rev-vdW-DF2 predicts that a substitutional antimony impurity at the tungsten site (next to 4 Se, 2 Te and 2 W) in W₃MoSe₄Te₄ in Pm (1 in 6) (remark: doubtful: it includes the strain energy of another functional's geometry) has a ΔE_sub of 2.44 eV. DFT-r2SCAN predicts that a substitutional nitrogen impurity at the carbon site (site 3 of 3) in Ti₈C₅ in R3̄m (1 in 10) has a ΔE_sub of -2.12 eV. DFT-PBEsol gives a neutral vacant aluminum site in Cu₃In₂AlO₆ in P3̄m1 (48-atom cell, from the pure elements) an energy of formation of 8.42 eV. DFT-r2SCAN predicts that a neutral vacant bismuth site in R-phase BiFeO₃ (30-atom cell) has a total spin moment per cell of 0.998 Bohr magnetons and a highest spin magnetic moment among all atomic sites of 3.950 Bohr magnetons. PET-OMAD-S (machine-learned potential) gives Pb4S2SeTe in R3m a Hill shear modulus of 24.09 GPa, an E_Hill of 62.03 GPa, an elastic constant C11 of 79.45 GPa, an elastic constant C12 of 25.76 GPa, an elastic constant C13 of 40.47 GPa and an elastic constant C33 of 65.13 GPa. DFT-PBE predicts that an isolated sheet of Ge₂TeSSe₂ has a near-Fermi-level density of states (DOS, window half-width ≈ 0.4 eV) of 0.365 states/eV per atom. WC predicts that a substitutional nitrogen impurity at the oxygen site in Cs₃CuO in P6₃/mmc (1 in 6) has a highest spin magnetic moment among all atomic sites of 0.864 Bohr magnetons. DFT-r2SCAN gives the (110) surface plane of Mo₅As₄ in I4/m (13.5 Å film) (remark: doubtful: it includes the strain energy of another functional's geometry) a surface formation energy of 1.06 J/m^2.